Calculated properties

Q: What does r2SCAN give for the point defect B_C in 3C-SiC (in its lowest form at each charge) (remark: not checked against measurements)?
A: The (0/-) thermodynamic transition level above the valence band edge is 0.42 eV, the dε(0/-1)/dP, referenced to the VBM is 3 meV/GPa and the pressure coefficient of EC − ε(0/-1) is -5 meV/GPa.
Experiment gives SiC (3C, F-43m) a defect level above the valence band of 735 meV, or 0.735 eV (for B, deep acceptor, C site, photoluminescence).

Task: estimate the G0W0 from r²SCAN + r²SCAN relaxation energies result for the point defect Cr_Ti in anatase TiO2 in I41/amd (remark: less sure for a partly filled d or f shell; the host's gap is unsure; not converged with the cell's size; not checked against measurements).
Answer: (2+/+) thermodynamic transition level above the valence band edge 0.97 eV

Q: What does HSE06 give for the point defect La_Ge in cristobalite-like GeSe2 in I-42d (remark: less sure for a partly filled d or f shell; a charge may not be stable; the host's gap may be too narrow; not checked against measurements)?
A: The (+/0) thermodynamic transition level above the valence band edge is 0.77 eV, the (+/0) thermodynamic transition level below the conduction band edge is 1.70 eV, the (0/-) thermodynamic transition level above the valence band edge is 0.83 eV and the (0/-) thermodynamic transition level below the conduction band edge is 1.65 eV.

Q: What does r2SCAN give for S on O's site in monoclinic HfO2 in P21/c (on the O site with 3 Hf neighbours at a mean 2.08 Å, net spin 0 μB at charge +2 and 1 μB at charge +1) (remark: it has rearranged away from the named sites; one charge is never the lowest (negative U); this method missed its lab check)?
A: The (2+/+) thermodynamic transition level above the valence band edge is 1.57 eV and the (2+/+) thermodynamic transition level below the conduction band edge is 3.01 eV.

Task: estimate the DD-RSH-CAM result for the point defect Sn_Ba in tetragonal BaTiO3 (remark: the perfect host is probably unstable at 0 K).
Answer: (2+/+) thermodynamic transition level above the valence band edge 1.88 eV, (2+/+) thermodynamic transition level below the conduction band edge 2.48 eV, (+/0) thermodynamic transition level above the valence band edge 2.32 eV and (+/0) thermodynamic transition level below the conduction band edge 2.04 eV

Q: What does DD-RSH-CAM give for the point defect Ni_B in cubic BN in F-43m (remark: less sure for a partly filled d or f shell; this method missed its lab check)?
A: The (+/0) thermodynamic transition level above the valence band edge is 0.17 eV, the (+/0) thermodynamic transition level below the conduction band edge is 6.37 eV, the (0/-) thermodynamic transition level above the valence band edge is 2.96 eV and the (0/-) thermodynamic transition level below the conduction band edge is 3.58 eV.

Task: estimate the DD-r²SCAN result for the (C_O–C_O) defect complex in monoclinic ZrO2 in P21/c (in its lowest form at each charge) (remark: not checked against measurements).
Answer: (2+/+) thermodynamic transition level above the valence band edge 3.90 eV, dε(+2/+1)/dP, referenced to the VBM -2 meV/GPa and pressure coefficient of EC − ε(+2/+1) 4 meV/GPa

Q: What does HSE06 give for the (Cd_Ga–V_N) defect complex in α-GaN (net spin 1 μB at charge +1 and 0 μB at charge 0) (remark: one charge is never the lowest (negative U))?
A: The (+/0) thermodynamic transition level above the valence band edge is 0.60 eV and the (+/0) thermodynamic transition level below the conduction band edge is 2.62 eV.

Q: What does dielectric-dependent range-separated hybrid r²SCAN give for substitutional C on the Se sublattice next to an adjacent V_Se in the same Se sublayer of unsupported monolayer 2H-WSe2 (remark: such values missed their lab check)?
A: The (0/-) thermodynamic transition level above the valence band edge is 1.39 eV, the (0/-) thermodynamic transition level below the conduction band edge is 1.19 eV, the Fermi-level position of the 0/-1 charge-state transition, with the vacuum level as zero is -4.38 eV, the (-/2-) thermodynamic transition level above the valence band edge is 2.40 eV, the (-/2-) thermodynamic transition level below the conduction band edge is 0.18 eV and the Fermi-level position of the -1/-2 charge-state transition, with the vacuum level as zero is -3.37 eV.

Q: What does r2SCAN give for interstitial O in amorphous In-Zn oxide (In:Zn = 1:2) (at a site where it rests at charge 0 as a peroxide ion, with O bonded to Zn at 1.95 Å, Zn at 2.30 Å, In at 2.31 Å, and O bonded to Zn at 1.93 Å, Zn at 2.11 Å, Zn at 2.41 Å) (remark: a learned potential made the glass; not checked against measurements, and a related check on crystals missed; one site in one model)?
A: The (0/2-) thermodynamic transition level above the valence band edge is 0.53 eV.

Task: estimate the HSE06 result for a vacancy of Mo beside O on S's site in free-standing monolayer 2H-MoS2 (remark: a charge is only barely stable; such values missed their lab check).
Answer: (+/0) thermodynamic transition level above the valence band edge 0.01 eV, (+/0) thermodynamic transition level below the conduction band edge 2.21 eV and Fermi-level position of the +1/0 charge-state transition, with the vacuum level as zero -6.36 eV

Q: What does r2SCAN give for interstitial W in alpha-Al2O3 in R-3c (in its lowest form at each charge) (remark: the same atoms are lower as another defect; a doubtful state; not checked against measurements)?
A: The (4+/2+) thermodynamic transition level above the valence band edge is 2.57 eV, the dε(+4/+2)/dP, referenced to the VBM is -13 meV/GPa and the pressure coefficient of EC − ε(+4/+2) is 63 meV/GPa.

Q: What does r2SCAN give for In on Si's site next to a vacancy of Si in diamond cubic Si in Fd-3m (in its lowest form at each charge)?
A: The (+/0) thermodynamic transition level above the valence band edge is 0.23 eV, the dε(+1/0)/dP, referenced to the VBM is -3 meV/GPa and the pressure coefficient of EC − ε(+1/0) is -15 meV/GPa.

Task: estimate the DD-RSH-CAM result for the point defect Cr_i in sinoite (Si2ON2) (remark: a lower state may be missing; less sure for a partly filled d or f shell; the host's gap may be too wide; this method missed its lab check).
Answer: (2+/+) thermodynamic transition level above the valence band edge 3.27 eV, (2+/+) thermodynamic transition level below the conduction band edge 4.84 eV, (+/-) thermodynamic transition level above the valence band edge 6.48 eV, (+/-) thermodynamic transition level below the conduction band edge 1.63 eV, (-/3-) thermodynamic transition level above the valence band edge 7.75 eV and (-/3-) thermodynamic transition level below the conduction band edge 0.36 eV

Q: What does DD-RSH-CAM give for vanadium on the Zr site in rhombohedral ordered PbZr0.5Ti0.5O3 in R3m (remark: less sure for a partly filled d or f shell; a charge may not be stable; the carriers may be the host's own; this method missed its lab check)?
A: The (2-/3-) thermodynamic transition level above the valence band edge is 3.22 eV and the (2-/3-) thermodynamic transition level below the conduction band edge is 1.17 eV.

Task: estimate the HSE06 result for the point defect H_i in zincblende BP in F-43m (remark: not checked against measurements).
Answer: (+/0) thermodynamic transition level above the valence band edge 0.96 eV, (+/0) thermodynamic transition level below the conduction band edge 1.00 eV, (0/-) thermodynamic transition level above the valence band edge 1.33 eV and (0/-) thermodynamic transition level below the conduction band edge 0.64 eV